## low-density amorphous structure of InGaZnO₄ at 4.75 grams per cubic centimetre, In atom (neighbours O at 2.11, 2.13, 2.16 and 2.31 Å; nearest metal Zn at 2.77 Å; 2.84 Å from the defect) with the most spin in its sphere at an O vacancy (charge +1; the missing O was bonded to 2 In, 1 Ga and 1 Zn; nearest metals Ga at 1.9 Å, Zn at 2.4 Å, In at 2.7 Å, In at 2.8 Å and Zn at 3.4 Å)
DFT (r2SCAN) results
remark: not checked against measurements; a learned potential made the glass; this method's Ga and In couplings were 30 to 70% too small in two measured radicals; the isotropic part lacks core polarization; this form is never the stable one in HSE06
isotropic hyperfine constant A_iso of ¹¹⁵In: 2716 MHz
principal value of A(¹¹⁵In) with the smallest magnitude: 2636 MHz
A_mid(¹¹⁵In) (hyperfine principal value of intermediate magnitude): 2647 MHz
strongest principal hyperfine coupling to the indium-115 nucleus: 2866 MHz